## GaSb$_3$S$_3$Te$_3$ [Pm], -1.5% uniaxial strain along [010]
r2SCAN+D3(BJ) results
spectral reflectance at 589 nm: 53.79 %
optical constant n at 589 nm: 4.633
optical constant n at 193 nm: 1.206
193 nm extinction coefficient: 1.708

## Nb$_4$MoSi$_3$C$_8$ [P3m1], -1.6% biaxial strain in the (0001) plane
PET-OMAD-S (machine-learned potential) results
total energy per atom referenced to zero strain: 6.414 meV per atom
average in-plane stress (tensile positive): -5.321 GPa

## SrLi$_2$Au$_2$Al$_2$ [R$\bar{3}$m], on the lattice of SrMg2Au2Al2
r2SCAN results
second-order elastic constant C$_{33}$: 26.26 GPa
second-order elastic constant C$_{44}$: 5.89 GPa
ν$_H$: 0.351
longitudinal acoustic velocity (polycrystalline average): 2.853 km/s
transverse acoustic velocity v$_T$ in polycrystalline form: 1.368 km/s
Debye characteristic temperature from elastic data: 162.3 K

## Sc$_6$SnGeS$_4$ [C2/m], +2% uniaxial strain along [010], other dimensions held
r2SCAN results
average nearest-neighbor distance: 2.657 Å
smallest first-neighbour distance of germanium: 2.724 Å
maximum distance from Ge to its first-shell neighbors: 2.750 Å

## AgCu [R$\bar{3}$m]
SCAN+rVV10 results
DOS within ~0.2 eV of E$_F$: 0.271 states/eV per atom
average Fermi velocity: 12.81 10⁵ m/s

## C$_2$N$_2$O$_3$ [Pnma]
rVV10 results
theoretical direct gap E$_g$,dir: 2.034 eV

## TaMoIr$_6$ [P$\bar{6}$m2]
MACE-MPA-0 (machine-learned potential) results
remark: without LO-TO splitting
highest-frequency Γ mode without LO–TO splitting: 186 cm⁻¹

## HgZnSSe [R3m]
PBEsol results
second-order elastic constant C$_{44}$: 18.73 GPa
ν$_H$: 0.349
longitudinal acoustic velocity (polycrystalline average): 3.627 km/s
transverse acoustic velocity v$_T$ in polycrystalline form: 1.746 km/s
Debye characteristic temperature from elastic data: 203.2 K

## Mg$_4$HfZrFe$_2$Rh$_8$ [I4/mmm]
LDA results
magnetic moment per atom: 0.53 μ_B/atom

## CoPt$_3$ [Cmmm]
PBEsol results
atomic orbital magnetic moment (most magnetic element): 0.068 μB
ν$_H$: 0.321
longitudinal acoustic velocity (polycrystalline average): 4.683 km/s
transverse acoustic velocity v$_T$ in polycrystalline form: 2.402 km/s
Debye characteristic temperature from elastic data: 331.6 K

## Ta2PdNi3Al2 [P3m1]
r2SCAN+rVV10 results
remark: doubtful: it includes the strain energy of another functional's geometry
formation enthalpy: -0.46 eV/atom

## RbKTe5 [Cm]
r2SCAN results
formation enthalpy: -0.64 eV/atom